DFT results

TiSi (No. 65), -0.8% biaxial strain in the (010) plane; DFT-PBEsol; cell length a: 3.602 Å; b: 4.152 Å; c lattice constant: 3.755 Å; crystallographic density D<sub>x</sub>: 4.492 g/cm³; ⟨d<sub>NN</sub>⟩: 2.602 Å; shortest center-to-vertex distance in the Si coordination polyhedron: 2.602 Å [experiment: unstrained TiSi (Pnma): density = 4.21 g/cm³ (X-ray)]
HgGa<sub>2</sub>S<sub>4</sub> (No. 82), at 2 GPa; DFT-PBEsol; cell length a: 5.437 Å; c lattice constant: 10.19 Å; crystallographic density D<sub>x</sub>: 5.164 g/cm³; ⟨d<sub>NN</sub>⟩: 2.325 Å; Ga-site bond length averaged over the 4 nearest neighbours: 2.296 Å [experiment: HgGa2S4 (defect chalcopyrite, I-4) at ambient pressure: a = 5.507, c = 10.23 Å (298 K), density = 5 g/cm³]